Relaxed structures from a DFT study of SiH4 adsorbed on Ni/Si-terminated NiSi(111) precovered with 1.9 dmap per nm²

They can include metastable forms and reference structures, such as a clean host or a free molecule. Learned potentials proposed many of the starting structures, and made any amorphous part.

A slab (C15H40N3Ni56O3Si65), relaxed in rev-vdW-DF2 with the first 68 atoms held:
182
Lattice="12.7812 0 0 -2.3901 12.0786 0 0 0 27.5" pbc="T T F"
Si 12.391 1.375 6
Si 5.402 4.395 6
Si 11.195 7.415 6
Si 4.207 10.434 6
Ni 7.761 0.351 6.214
Ni 0.773 3.371 6.214
Ni 6.566 6.391 6.214
Ni -0.422 9.41 6.214
Si 2.795 2.331 6.349
Si 8.588 5.351 6.349
Si 1.6 8.37 6.349
Si 7.393 11.39 6.349
Si 8.068 2.721 6.425
Si 1.08 5.741 6.425
Si 6.873 8.76 6.425
Si -0.115 11.78 6.425
Ni 10.09 1.681 6.56
Ni 3.102 4.701 6.56
Ni 8.895 7.721 6.56
Ni 1.907 10.74 6.56
Si 5.46 0.657 6.774
Si 11.253 3.677 6.774
Si 4.265 6.697 6.774
Si 10.058 9.716 6.774
Ni 4.741 2.824 7.511
Ni 10.534 5.844 7.511
Ni 3.546 8.863 7.511
Ni 9.339 11.883 7.511
Ni 1.213 1.257 7.78
Ni 7.007 4.277 7.78
Ni 0.018 7.296 7.78
Ni 5.811 10.316 7.78
Si 7.483 0.404 8.517
Si 0.494 3.424 8.517
Si 6.288 6.443 8.517
Si -0.701 9.463 8.517
Ni 8.646 2.4 8.731
Ni 1.658 5.42 8.731
Ni 7.451 8.439 8.731
Ni 0.463 11.459 8.731
Si 10.668 1.36 8.866
Si 3.16 1.75 8.942
Si 3.68 4.379 8.866
Si 8.953 4.77 8.942
Si 9.473 7.399 8.866
Si 1.965 7.789 8.942
Si 2.485 10.419 8.866
Si 7.758 10.809 8.942
Ni 5.182 0.71 9.077
Ni 10.975 3.73 9.077
Ni 3.987 6.749 9.077
Ni 9.78 9.769 9.077
Si 6.345 2.706 9.291
Si -0.643 5.725 9.291
Si 5.15 8.745 9.291
Si -1.838 11.765 9.291
Ni -0.167 1.853 10.028
Ni 5.627 4.873 10.028
Ni -1.362 7.892 10.028
Ni 4.432 10.912 10.028
Ni 9.087 0.286 10.296
Ni 2.099 3.305 10.296
Ni 7.892 6.325 10.296
Ni 0.903 9.345 10.296
Si 8.368 2.453 11.033
Si 1.38 5.472 11.033
Si 7.173 8.492 11.033
Si 0.185 11.512 11.033
Ni 3.739 1.418 11.196
Ni 9.523 4.47 11.242
Ni 2.534 7.487 11.252
Ni 8.333 10.511 11.257
Si 5.768 0.377 11.426
Si 11.023 0.809 11.427
Si 11.545 3.412 11.413
Si 4.546 6.401 11.428
Si 10.366 9.438 11.42
Si 2.845 9.855 11.445
Ni 6.051 2.73 11.545
Si 4.027 3.795 11.487
Si 9.827 6.838 11.482
Ni 4.853 8.76 11.544
Ni -0.944 5.766 11.559
Ni -2.117 11.811 11.573
Si 7.236 4.732 11.748
Si 1.455 1.735 11.779
Si 0.243 7.757 11.764
Si 6.034 10.775 11.758
Ni -0.458 9.97 12.59
Ni 0.636 3.914 12.699
Ni 6.418 6.964 12.72
Ni 7.622 0.94 12.763
Ni 9.968 2.36 12.855
Ni 2.945 5.332 12.881
Ni 8.745 8.392 12.869
Ni 1.782 11.389 12.87
Ni 11.534 0.417 13.609
Si 3.421 1.376 13.563
Si 9.191 4.413 13.616
Si 2.207 7.386 13.624
Si 7.973 10.44 13.625
Ni 4.542 3.456 13.706
Ni 10.344 6.508 13.725
Ni 3.385 9.486 13.653
Si 5.449 8.643 13.833
Si 6.592 2.595 13.857
Ni 6.857 4.76 13.924
Si -0.375 5.569 13.864
Ni 5.683 10.818 13.948
Si -1.7 11.426 13.932
Ni 1.079 1.591 13.958
Ni -0.124 7.769 13.96
Si 10.708 8.917 13.973
Si 11.859 2.683 14.133
Si 4.806 5.749 14.123
Si 3.652 11.801 14.087
Si 9.399 0.61 14.25
Si 2.328 3.51 14.319
Si 8.13 6.626 14.255
Si 1.215 9.606 14.252
O 5.84 0.293 15.693
O 11.452 3.14 15.726
O 4.581 6.264 15.738
H 3.782 0.171 15.798
H 11.486 0.324 16.216
H 9.045 2.967 16.215
H 8.268 9.051 16.16
N 9.466 0.904 16.355
H 7.615 1.908 16.432
H 6.144 5.061 16.35
N 7.955 6.967 16.354
H 6.129 8.025 16.408
H 9.75 8.083 16.382
N 1.217 9.772 16.394
C 4.67 0.023 16.453
H 0.668 7.731 16.518
H 2.428 8.03 16.529
H -0.882 9.578 16.492
H -0.296 11.261 16.546
H 9.644 5.724 16.61
H 3.256 10.181 16.609
H 5.454 11.634 16.572
H 0.761 1.579 16.733
C 8.655 2.086 16.737
C 5.58 5.952 16.703
C 8.705 8.2 16.7
H 7.08 10.895 16.719
H 8.079 4.897 16.799
C 10.883 0.994 16.854
C 11.528 2.382 16.923
C 6.558 7.131 16.89
C 1.458 8.394 16.899
C -0.1 10.238 16.894
C 2.308 10.638 16.931
C 8.627 5.821 17.018
C 6.468 11.771 16.969
H -0.66 5.608 17.126
H 4.595 2.049 17.175
C 0.185 2.219 17.421
H 0.685 3.198 17.443
C 4.601 1.031 17.591
H 10.974 2.981 17.672
H 8.696 2.233 17.832
H 4.156 4.785 17.822
H 8.659 8.367 17.791
H 10.891 0.595 17.886
C 4.868 5.603 18.004
H 6.677 7.347 17.969
H 1.456 8.411 18.004
H -0.109 10.206 17.999
H 2.248 10.584 18.036
H 8.658 5.994 18.108
H 6.434 11.903 18.066
H 3.684 0.888 18.184
H 5.471 0.923 18.26
H 0.203 1.782 18.433
H 4.305 6.473 18.38
Si -0.662 5.901 18.587
H 5.586 5.288 18.778
H -1.23 7.262 18.831
H 0.725 5.854 19.135
H 11.276 4.906 19.314

A slab (C15H40N3Ni56O3Si65), relaxed in rev-vdW-DF2 with the first 68 atoms held:
182
Lattice="12.7812 0 0 -2.3901 12.0786 0 0 0 27.5" pbc="T T F"
Si 12.391 1.375 6
Si 5.402 4.395 6
Si 11.195 7.415 6
Si 4.207 10.434 6
Ni 7.761 0.351 6.214
Ni 0.773 3.371 6.214
Ni 6.566 6.391 6.214
Ni -0.422 9.41 6.214
Si 2.795 2.331 6.349
Si 8.588 5.351 6.349
Si 1.6 8.37 6.349
Si 7.393 11.39 6.349
Si 8.068 2.721 6.425
Si 1.08 5.741 6.425
Si 6.873 8.76 6.425
Si -0.115 11.78 6.425
Ni 10.09 1.681 6.56
Ni 3.102 4.701 6.56
Ni 8.895 7.721 6.56
Ni 1.907 10.74 6.56
Si 5.46 0.657 6.774
Si 11.253 3.677 6.774
Si 4.265 6.697 6.774
Si 10.058 9.716 6.774
Ni 4.741 2.824 7.511
Ni 10.534 5.844 7.511
Ni 3.546 8.863 7.511
Ni 9.339 11.883 7.511
Ni 1.213 1.257 7.78
Ni 7.007 4.277 7.78
Ni 0.018 7.296 7.78
Ni 5.811 10.316 7.78
Si 7.483 0.404 8.517
Si 0.494 3.424 8.517
Si 6.288 6.443 8.517
Si -0.701 9.463 8.517
Ni 8.646 2.4 8.731
Ni 1.658 5.42 8.731
Ni 7.451 8.439 8.731
Ni 0.463 11.459 8.731
Si 10.668 1.36 8.866
Si 3.16 1.75 8.942
Si 3.68 4.379 8.866
Si 8.953 4.77 8.942
Si 9.473 7.399 8.866
Si 1.965 7.789 8.942
Si 2.485 10.419 8.866
Si 7.758 10.809 8.942
Ni 5.182 0.71 9.077
Ni 10.975 3.73 9.077
Ni 3.987 6.749 9.077
Ni 9.78 9.769 9.077
Si 6.345 2.706 9.291
Si -0.643 5.725 9.291
Si 5.15 8.745 9.291
Si -1.838 11.765 9.291
Ni -0.167 1.853 10.028
Ni 5.627 4.873 10.028
Ni -1.362 7.892 10.028
Ni 4.432 10.912 10.028
Ni 9.087 0.286 10.296
Ni 2.099 3.305 10.296
Ni 7.892 6.325 10.296
Ni 0.903 9.345 10.296
Si 8.368 2.453 11.033
Si 1.38 5.472 11.033
Si 7.173 8.492 11.033
Si 0.185 11.512 11.033
Ni 3.743 1.431 11.215
Ni 2.525 7.478 11.232
Ni 9.523 4.471 11.264
Ni 8.331 10.505 11.278
Si 5.786 0.395 11.401
Si 11.023 0.798 11.445
Si 11.529 3.387 11.418
Si 4.545 6.413 11.42
Si 9.821 6.849 11.445
Si 10.37 9.44 11.416
Si 2.846 9.847 11.446
Si 4.023 3.813 11.467
Ni -0.971 5.749 11.508
Ni 4.85 8.767 11.547
Ni 6.061 2.767 11.586
Ni -2.118 11.796 11.585
Si 7.244 4.745 11.748
Si 1.456 1.721 11.763
Si 0.244 7.748 11.85
Si 6.024 10.782 11.766
Ni 7.702 0.933 12.61
Ni -0.435 9.942 12.612
Ni 0.631 3.916 12.674
Ni 6.408 6.935 12.729
Ni 1.778 11.42 12.793
Ni 9.973 2.335 12.901
Ni 2.941 5.372 12.855
Ni 8.733 8.355 12.872
Ni 11.531 0.38 13.64
Si 3.402 1.353 13.623
Si 2.329 7.49 13.598
Si 7.949 10.406 13.637
Ni 4.469 3.453 13.68
Si 9.156 4.347 13.654
Si -0.475 5.55 13.747
Ni 10.272 6.45 13.666
Ni 3.379 9.561 13.676
Si 5.433 8.641 13.829
Ni 1.087 1.557 13.931
Si 6.376 2.353 13.949
Ni 6.815 4.582 13.91
Si 10.719 8.877 13.924
Ni 5.637 10.832 13.964
Si -1.706 11.383 13.978
Si 3.676 11.944 13.974
Si 11.895 2.67 14.095
Si 4.826 5.711 14.114
Ni -0.02 7.777 14.18
Si 9.377 0.576 14.256
Si 2.279 3.56 14.27
Si 8.066 6.522 14.254
Si 1.198 9.812 14.333
H -0.266 8.184 15.628
O 11.816 3.163 15.716
O 4.57 6.266 15.695
H 1.312 5.21 15.78
O 0.995 10.287 15.923
Si 0.719 6.616 16.034
H 8.329 8.95 16.057
H 9.82 3.331 16.163
H 2.505 11.69 16.167
N 7.909 6.893 16.317
H 9.762 7.923 16.334
N 9.342 0.765 16.36
H 8.022 2.44 16.362
H 6.128 8.034 16.382
H 7.243 0.848 16.51
H 11.436 0.878 16.495
H 5.999 5.038 16.545
H 6.081 10.911 16.5
C 10.75 2.926 16.615
H 9.57 5.646 16.636
C 8.72 8.101 16.631
H 7.869 10.959 16.626
C 5.488 6.003 16.747
H 1.835 7.329 16.739
C 8.108 1.448 16.824
H 3.747 2.965 16.802
H 7.992 4.823 16.788
H 3.364 9.413 16.768
C 1.89 10.996 16.783
C 10.572 1.424 16.907
H 4.995 1.712 16.911
C 6.529 7.132 16.873
C 6.938 11.463 16.916
C 8.544 5.745 17.011
H 1.438 2.406 17.107
H -0.342 6.377 17.078
N 3.02 1.029 17.161
C 4.038 2.049 17.339
H 0.966 0.72 17.422
C 2.814 10.024 17.502
C 1.726 1.486 17.639
H 11.302 4.718 17.705
H 8.671 8.305 17.714
C 1.037 11.833 17.739
H 8.121 1.536 17.925
C 11.07 3.666 17.91
H 3.885 5.14 17.905
H 6.683 7.365 17.943
H 10.546 1.262 18.001
C 4.676 5.891 18.034
H 0.14 11.238 17.971
H 6.867 11.519 18.016
H 8.554 5.932 18.099
H 3.541 10.576 18.121
H 2.238 9.347 18.153
H 4.196 6.855 18.265
H 4.199 2.297 18.417
H 11.953 3.216 18.39
H 10.223 3.606 18.613
H 1.723 1.694 18.737
H 1.587 11.988 18.698
H 5.315 5.597 18.881

A slab (C15H40N3Ni56O3Si65), relaxed in rev-vdW-DF2 with the first 68 atoms held:
182
Lattice="12.7812 0 0 -2.3901 12.0786 0 0 0 27.5" pbc="T T F"
Si 12.391 1.375 6
Si 5.402 4.395 6
Si 11.195 7.415 6
Si 4.207 10.434 6
Ni 7.761 0.351 6.214
Ni 0.773 3.371 6.214
Ni 6.566 6.391 6.214
Ni -0.422 9.41 6.214
Si 2.795 2.331 6.349
Si 8.588 5.351 6.349
Si 1.6 8.37 6.349
Si 7.393 11.39 6.349
Si 8.068 2.721 6.425
Si 1.08 5.741 6.425
Si 6.873 8.76 6.425
Si -0.115 11.78 6.425
Ni 10.09 1.681 6.56
Ni 3.102 4.701 6.56
Ni 8.895 7.721 6.56
Ni 1.907 10.74 6.56
Si 5.46 0.657 6.774
Si 11.253 3.677 6.774
Si 4.265 6.697 6.774
Si 10.058 9.716 6.774
Ni 4.741 2.824 7.511
Ni 10.534 5.844 7.511
Ni 3.546 8.863 7.511
Ni 9.339 11.883 7.511
Ni 1.213 1.257 7.78
Ni 7.007 4.277 7.78
Ni 0.018 7.296 7.78
Ni 5.811 10.316 7.78
Si 7.483 0.404 8.517
Si 0.494 3.424 8.517
Si 6.288 6.443 8.517
Si -0.701 9.463 8.517
Ni 8.646 2.4 8.731
Ni 1.658 5.42 8.731
Ni 7.451 8.439 8.731
Ni 0.463 11.459 8.731
Si 10.668 1.36 8.866
Si 3.16 1.75 8.942
Si 3.68 4.379 8.866
Si 8.953 4.77 8.942
Si 9.473 7.399 8.866
Si 1.965 7.789 8.942
Si 2.485 10.419 8.866
Si 7.758 10.809 8.942
Ni 5.182 0.71 9.077
Ni 10.975 3.73 9.077
Ni 3.987 6.749 9.077
Ni 9.78 9.769 9.077
Si 6.345 2.706 9.291
Si -0.643 5.725 9.291
Si 5.15 8.745 9.291
Si -1.838 11.765 9.291
Ni -0.167 1.853 10.028
Ni 5.627 4.873 10.028
Ni -1.362 7.892 10.028
Ni 4.432 10.912 10.028
Ni 9.087 0.286 10.296
Ni 2.099 3.305 10.296
Ni 7.892 6.325 10.296
Ni 0.903 9.345 10.296
Si 8.368 2.453 11.033
Si 1.38 5.472 11.033
Si 7.173 8.492 11.033
Si 0.185 11.512 11.033
Ni 3.73 1.451 11.24
Ni 8.337 10.477 11.197
Ni 9.522 4.468 11.256
Ni 2.539 7.492 11.255
Si 5.752 0.393 11.412
Si 11.536 3.384 11.429
Si 4.573 6.42 11.418
Si 9.833 6.835 11.449
Si 10.366 9.435 11.427
Si 2.84 9.868 11.428
Si 11.015 0.777 11.486
Si 4.034 3.819 11.48
Ni -0.94 5.742 11.548
Ni -2.132 11.789 11.545
Ni 6.044 2.747 11.557
Ni 4.87 8.792 11.572
Si 1.443 1.712 11.746
Si 7.232 4.737 11.764
Si 0.24 7.757 11.761
Si 6.053 10.793 11.779
Ni 6.53 6.952 12.589
Ni 7.626 0.896 12.695
Ni 0.625 3.946 12.726
Ni -0.561 9.998 12.764
Ni 9.934 2.315 12.883
Ni 2.952 5.373 12.867
Ni 8.771 8.371 12.872
Ni 1.784 11.419 12.851
Si 3.398 1.393 13.612
Si 9.197 4.369 13.632
Si 2.182 7.423 13.625
Ni 3.352 9.481 13.612
Si 8.018 10.435 13.563
Ni 11.53 0.437 13.703
Ni 4.558 3.488 13.718
Ni 10.368 6.467 13.663
Si -0.35 5.623 13.841
Ni 1.067 1.74 13.921
Si 6.621 2.552 13.861
Si 5.287 8.411 13.925
Si -1.593 11.653 13.855
Ni 6.863 4.751 13.96
Si 4.914 5.899 13.969
Ni -0.108 7.799 13.953
Ni 5.676 10.654 13.96
Si 11.795 2.729 14.126
Si 10.642 8.781 14.093
Si 3.675 11.75 14.128
Si 9.317 0.491 14.315
Si 2.347 3.605 14.251
Si 8.193 6.592 14.253
Si 1.218 9.673 14.251
O 5.648 0.158 15.709
O 10.44 9.342 15.703
O 11.588 3.216 15.752
H 8.38 9.261 15.792
H 2.46 6.034 16.143
H 3.321 9.44 16.229
H 0.827 12.037 16.199
H 0.403 2.023 16.304
N 2.191 3.944 16.346
H 0.353 4.976 16.405
H 3.962 5.098 16.372
N 8.149 6.782 16.393
N 1.29 9.985 16.356
H -0.581 10.95 16.426
H 6.045 6.646 16.473
H 6.674 8.313 16.505
C 9.26 9.094 16.452
H 3.907 2.737 16.618
H 7.538 4.757 16.558
H 9.308 5.008 16.571
H 10.194 7.152 16.61
H -0.309 8.609 16.581
C -0.17 2.896 16.69
C 2.914 5.194 16.688
H 1.33 7.899 16.734
C 0.455 11.152 16.729
H 2.354 1.88 16.799
H 5.361 10.751 16.761
C 0.792 4.085 16.884
C 8.346 5.406 16.927
C 6.841 7.291 16.872
C 9.255 7.628 16.929
C 2.704 10.104 16.86
C 3.326 11.503 16.921
C 2.884 2.814 17.016
C 0.703 8.768 16.976
H 9.217 11.118 17.179
C 4.759 11.375 17.441
H 7.618 0.29 17.475
C 9.202 10.099 17.593
H 5.142 0.028 17.651
H 11.244 1.663 17.808
H 2.86 5.365 17.779
H 0.493 11.308 17.823
H 2.713 9.712 17.895
C 11.932 2.499 17.995
H 0.91 4.299 17.963
H 8.336 5.444 18.031
H 6.822 7.279 17.977
H 9.188 7.579 18.034
H 2.905 2.993 18.106
H -0.825 6.408 18.133
H 0.666 8.909 18.072
H 8.279 9.972 18.18
H 10.066 9.974 18.267
H 11.345 3.343 18.395
H 4.774 10.936 18.452
H -0.109 2.195 18.752
Si -0.999 6.512 19.607
H 10.674 5.616 20.044
H -1.325 7.92 19.973
H 0.266 6.105 20.285

A slab (C15H40N3Ni56O3Si65), relaxed in rev-vdW-DF2 with the first 68 atoms held:
182
Lattice="12.7812 0 0 -2.3901 12.0786 0 0 0 27.5" pbc="T T F"
Si 12.391 1.375 6
Si 5.402 4.395 6
Si 11.195 7.415 6
Si 4.207 10.434 6
Ni 7.761 0.351 6.214
Ni 0.773 3.371 6.214
Ni 6.566 6.391 6.214
Ni -0.422 9.41 6.214
Si 2.795 2.331 6.349
Si 8.588 5.351 6.349
Si 1.6 8.37 6.349
Si 7.393 11.39 6.349
Si 8.068 2.721 6.425
Si 1.08 5.741 6.425
Si 6.873 8.76 6.425
Si -0.115 11.78 6.425
Ni 10.09 1.681 6.56
Ni 3.102 4.701 6.56
Ni 8.895 7.721 6.56
Ni 1.907 10.74 6.56
Si 5.46 0.657 6.774
Si 11.253 3.677 6.774
Si 4.265 6.697 6.774
Si 10.058 9.716 6.774
Ni 4.741 2.824 7.511
Ni 10.534 5.844 7.511
Ni 3.546 8.863 7.511
Ni 9.339 11.883 7.511
Ni 1.213 1.257 7.78
Ni 7.007 4.277 7.78
Ni 0.018 7.296 7.78
Ni 5.811 10.316 7.78
Si 7.483 0.404 8.517
Si 0.494 3.424 8.517
Si 6.288 6.443 8.517
Si -0.701 9.463 8.517
Ni 8.646 2.4 8.731
Ni 1.658 5.42 8.731
Ni 7.451 8.439 8.731
Ni 0.463 11.459 8.731
Si 10.668 1.36 8.866
Si 3.16 1.75 8.942
Si 3.68 4.379 8.866
Si 8.953 4.77 8.942
Si 9.473 7.399 8.866
Si 1.965 7.789 8.942
Si 2.485 10.419 8.866
Si 7.758 10.809 8.942
Ni 5.182 0.71 9.077
Ni 10.975 3.73 9.077
Ni 3.987 6.749 9.077
Ni 9.78 9.769 9.077
Si 6.345 2.706 9.291
Si -0.643 5.725 9.291
Si 5.15 8.745 9.291
Si -1.838 11.765 9.291
Ni -0.167 1.853 10.028
Ni 5.627 4.873 10.028
Ni -1.362 7.892 10.028
Ni 4.432 10.912 10.028
Ni 9.087 0.286 10.296
Ni 2.099 3.305 10.296
Ni 7.892 6.325 10.296
Ni 0.903 9.345 10.296
Si 8.368 2.453 11.033
Si 1.38 5.472 11.033
Si 7.173 8.492 11.033
Si 0.185 11.512 11.033
Ni 3.726 1.439 11.232
Ni 8.339 10.512 11.247
Ni 9.522 4.466 11.277
Ni 2.545 7.489 11.255
Si 5.748 0.38 11.429
Si 11.034 0.788 11.435
Si 11.561 3.401 11.405
Si 4.586 6.431 11.413
Si 9.829 6.838 11.415
Si 10.343 9.435 11.406
Si 2.838 9.864 11.437
Ni 6.038 2.73 11.549
Si 4.034 3.813 11.467
Ni -0.923 5.756 11.566
Ni 4.874 8.804 11.596
Ni -2.111 11.805 11.577
Si 0.262 7.751 11.744
Si 6.058 10.785 11.739
Si 1.449 1.729 11.835
Si 7.215 4.744 11.777
Ni 0.753 3.919 12.627
Ni 6.512 6.961 12.607
Ni 7.609 0.895 12.737
Ni -0.566 9.937 12.681
Ni 2.963 5.389 12.825
Ni 1.746 11.417 12.849
Ni 9.917 2.294 12.856
Ni 8.773 8.366 12.852
Si 3.49 1.454 13.594
Si 9.144 4.354 13.641
Ni 10.335 6.411 13.591
Ni 3.283 9.47 13.622
Si 7.999 10.388 13.62
Ni 11.489 0.415 13.663
Ni 4.563 3.523 13.706
Si 2.169 7.404 13.66
Si 6.63 2.611 13.829
Si 11.872 2.833 13.888
Si -0.522 5.356 13.901
Ni -0.158 7.6 13.898
Ni 5.631 10.596 13.893
Si -1.676 11.487 13.89
Ni 6.85 4.805 13.987
Si 4.874 5.899 13.994
Si 5.174 8.367 13.967
Ni 1.119 1.768 14.091
Si 10.639 8.683 14.133
Si 3.635 11.721 14.095
Si 9.279 0.451 14.238
Si 8.218 6.627 14.25
Si 1.099 9.626 14.257
Si 2.378 3.78 14.368
O 5.781 0.176 15.685
H 1.187 1.902 15.725
O 10.237 9.153 15.724
H 0.909 9.918 15.723
Si 1.404 0.309 15.92
O 2.287 4.169 15.999
H 0.818 5.626 16.007
H 9.568 2.833 16.116
H 10.383 6.355 16.241
N 9.139 0.765 16.308
H 10.993 1.775 16.324
H 7.953 8.955 16.284
H 7.364 1.915 16.384
N 8.351 6.892 16.368
H 6.509 7.922 16.365
H 2.762 0.185 16.535
H 6.821 5.418 16.499
H 4.834 11.002 16.47
C 9.96 1.956 16.649
H -0.322 3.502 16.573
H 8.39 11.538 16.594
C 1.305 4.926 16.716
H -0.372 7.752 16.66
H 6.786 10.769 16.742
C 4.324 11.958 16.715
H 8.475 4.821 16.767
C 7.527 8.061 16.752
C 7.758 1.004 16.864
H 5.081 6.678 16.905
C 9.762 7.013 16.874
C 10.364 8.419 16.933
H 0.371 0.119 17
C 7.788 5.653 16.966
C 7.367 11.667 16.976
H 4.384 5.049 17.065
H 3.703 8.615 17.113
N 3.031 6.639 17.243
C 0.255 4.023 17.349
C -0.968 8.314 17.398
C 4.348 6.076 17.453
H 1.975 8.443 17.462
H -0.534 9.319 17.492
H 9.937 2.121 17.74
C 2.966 8.022 17.679
H 9.805 9.009 17.686
C 1.986 5.782 17.784
H 7.909 1.221 17.938
H 9.776 6.618 17.907
H 7.494 8.167 17.851
H 2.748 11.032 17.857
H 0.729 3.272 18.001
H -0.447 4.624 17.953
C 3.53 11.788 18.006
H 7.67 5.793 18.055
H 7.387 11.838 18.067
H 1.202 6.401 18.249
H 5.431 0.658 18.279
H -0.905 7.81 18.376
H 4.636 6.065 18.535
H 2.387 5.121 18.585
H 3.178 8.146 18.77
H 4.183 11.471 18.835

A slab (C15H40N3Ni56O3Si65), relaxed in rev-vdW-DF2 with the first 68 atoms held:
182
Lattice="12.7812 0 0 -2.3901 12.0786 0 0 0 30" pbc="T T F"
Si 12.391 1.375 6
Si 5.402 4.395 6
Si 11.195 7.415 6
Si 4.207 10.434 6
Ni 7.761 0.351 6.214
Ni 0.773 3.371 6.214
Ni 6.566 6.391 6.214
Ni -0.422 9.41 6.214
Si 2.795 2.331 6.349
Si 8.588 5.351 6.349
Si 1.6 8.37 6.349
Si 7.393 11.39 6.349
Si 8.068 2.721 6.425
Si 1.08 5.741 6.425
Si 6.873 8.76 6.425
Si -0.115 11.78 6.425
Ni 10.09 1.681 6.56
Ni 3.102 4.701 6.56
Ni 8.895 7.721 6.56
Ni 1.907 10.74 6.56
Si 5.46 0.657 6.774
Si 11.253 3.677 6.774
Si 4.265 6.697 6.774
Si 10.058 9.716 6.774
Ni 4.741 2.824 7.511
Ni 10.534 5.844 7.511
Ni 3.546 8.863 7.511
Ni 9.339 11.883 7.511
Ni 1.213 1.257 7.78
Ni 7.007 4.277 7.78
Ni 0.018 7.296 7.78
Ni 5.811 10.316 7.78
Si 7.483 0.404 8.517
Si 0.494 3.424 8.517
Si 6.288 6.443 8.517
Si -0.701 9.463 8.517
Ni 8.646 2.4 8.731
Ni 1.658 5.42 8.731
Ni 7.451 8.439 8.731
Ni 0.463 11.459 8.731
Si 10.668 1.36 8.866
Si 3.16 1.75 8.942
Si 3.68 4.379 8.866
Si 8.953 4.77 8.942
Si 9.473 7.399 8.866
Si 1.965 7.789 8.942
Si 2.485 10.419 8.866
Si 7.758 10.809 8.942
Ni 5.182 0.71 9.077
Ni 10.975 3.73 9.077
Ni 3.987 6.749 9.077
Ni 9.78 9.769 9.077
Si 6.345 2.706 9.291
Si -0.643 5.725 9.291
Si 5.15 8.745 9.291
Si -1.838 11.765 9.291
Ni -0.167 1.853 10.028
Ni 5.627 4.873 10.028
Ni -1.362 7.892 10.028
Ni 4.432 10.912 10.028
Ni 9.087 0.286 10.296
Ni 2.099 3.305 10.296
Ni 7.892 6.325 10.296
Ni 0.903 9.345 10.296
Si 8.368 2.453 11.033
Si 1.38 5.472 11.033
Si 7.173 8.492 11.033
Si 0.185 11.512 11.033
Ni 3.749 1.423 11.21
Ni 9.524 4.467 11.255
Ni 2.53 7.483 11.252
Ni 8.32 10.51 11.276
Si 5.782 0.377 11.416
Si 11.023 0.799 11.439
Si 11.534 3.398 11.417
Si 4.542 6.405 11.432
Si 10.345 9.426 11.422
Si 4.027 3.805 11.463
Ni -0.95 5.754 11.546
Si 9.83 6.831 11.485
Ni 4.854 8.757 11.544
Si 2.851 9.839 11.45
Ni 6.062 2.754 11.578
Ni -2.12 11.793 11.579
Si 1.463 1.718 11.758
Si 7.246 4.739 11.75
Si 0.245 7.747 11.763
Si 6.014 10.782 11.776
Ni 7.698 0.927 12.619
Ni -0.473 9.954 12.586
Ni 0.642 3.9 12.673
Ni 6.412 6.931 12.734
Ni 1.773 11.39 12.808
Ni 9.97 2.337 12.888
Ni 2.941 5.344 12.864
Ni 8.726 8.354 12.876
Ni 11.525 0.381 13.632
Si 3.418 1.33 13.61
Si 2.211 7.416 13.649
Si 7.945 10.408 13.633
Ni 4.488 3.434 13.668
Si 9.18 4.362 13.652
Ni 10.331 6.458 13.728
Ni 3.357 9.514 13.671
Si -0.349 5.577 13.831
Si 5.423 8.634 13.826
Ni 1.095 1.53 13.925
Si 6.4 2.353 13.945
Ni 6.833 4.59 13.914
Ni -0.123 7.766 13.944
Si 10.694 8.878 13.96
Ni 5.638 10.828 13.983
Si -1.724 11.371 13.972
Si 3.661 11.918 14.002
Si 11.909 2.661 14.052
Si 4.821 5.698 14.105
Si 9.378 0.589 14.263
Si 2.309 3.494 14.275
Si 8.098 6.535 14.255
Si 1.153 9.688 14.265
O 11.856 3.191 15.662
O 4.573 6.2 15.707
O 0.812 10.022 15.864
H 9.872 3.421 16.139
H 8.195 9.008 16.062
H 8.061 2.526 16.34
N 7.912 6.932 16.33
N 9.368 0.843 16.369
H 6.108 5.002 16.403
H 6.078 7.98 16.393
H 9.697 8.086 16.352
H 2.496 11.123 16.374
H 7.268 0.942 16.502
H 11.462 0.948 16.533
H 6.107 10.993 16.537
C 10.801 3.002 16.581
H 9.632 5.768 16.642
C 8.641 8.19 16.64
C 5.544 5.912 16.707
H 7.893 11.044 16.674
C 8.136 1.54 16.815
H 3.749 2.489 16.808
H 8.095 4.88 16.845
H 2.931 8.717 16.843
H 4.94 1.18 16.923
C 10.595 1.511 16.913
C 6.518 7.092 16.875
C 1.714 10.506 16.864
C 6.96 11.552 16.95
C 8.609 5.83 17.036
H 1.424 2.034 17.097
N 2.941 0.593 17.208
C 4.005 1.569 17.356
H 0.876 0.379 17.452
H 11.44 4.809 17.588
C 2.379 9.332 17.571
C 1.666 1.118 17.659
H 8.57 8.395 17.723
C 11.175 3.775 17.844
H 4.069 4.819 17.84
C 0.895 11.388 17.805
H 8.142 1.641 17.915
H 10.549 1.382 18.011
C 4.792 5.63 18.003
H 6.648 7.315 17.951
H -0.034 10.838 18.032
H 6.881 11.626 18.048
H 8.631 6.042 18.119
H 1.622 8.696 18.057
H 12.052 3.31 18.321
H 4.238 6.526 18.324
H 3.086 9.69 18.337
H 4.195 1.828 18.428
H 10.343 3.777 18.567
H 1.657 1.356 18.751
H 5.486 5.335 18.806
H 1.443 11.523 18.769
H 10.161 6.482 20.321
H 8.648 5.107 21.63
Si 9.986 5.766 21.618
H 11.047 4.732 21.761
H 10.07 6.74 22.74
